DFT results

compound & case & theory & remark & log₁₀ of the surface reaction rate constant k (s⁻¹) from the adsorbed state at 25 °C & log₁₀ of the surface reaction rate constant k (s⁻¹) from the adsorbed state at 250 °C & log₁₀ of the surface reaction rate constant k (s⁻¹) from the adsorbed state at 600 °C \\
\hline
amorphous SiO2 with 1.4 × 10¹⁴ free OH groups/cm² & etch step (*O)Si(OH)3 + H2O(g) + H2O(g) → *OH + H2O(g) + Si(OH)4(g) (H2O breaking the last Si-O back bond, with a second H2O as the proton's relay; once the site has reacted with 2 H2O), at the Si that starts bonded to O at 1.62, O at 1.63, O at 1.63 and O at 1.64 Å, whose 1.64 Å bond breaks, 1.45 nm² cell & transition-state theory on r2SCAN+rVV10 & this method missed its lab check on barriers; a higher saddle may lie on the way; one patch of a glass that a learned potential made; one site of one small amorphous model; the barrier may be largely the molecule's release from another site; the products lie above the transition state; the surface is metastable, as it has a lower form & -24.8 & -8.5 & 0.2 \\